Computed values

[HSE06 hybrid DFT] an Al vacancy near the interface of SiO2 on the polar faces of Al0.25Ga0.75N, 0.6 Å into the Al0.25Ga0.75N from interface 1, the metal face, (0001), of Al0.25Ga0.75N against SiO2, at a site bonded to 3 N + 1 O (remark: one site in one model; one charge is only metastable; the defect moves or rebonds away from this site; includes a wider rearrangement of the stack; not converged with the cell's size; this method missed its lab check): vertical level above valence band of Al0.25Ga0.75N (charge +4 to +3) = 0.81 eV, relaxation energy after the vertical transition (charge +4 to +3) = 0.87 eV, vertical level above valence band of Al0.25Ga0.75N (charge +3 to +4) = -0.63 eV, relaxation energy after the vertical transition (charge +3 to +4) = 0.57 eV, mass-weighted displacement ΔQ between the charge states (+4/+3) = 3.7 amu^½ Å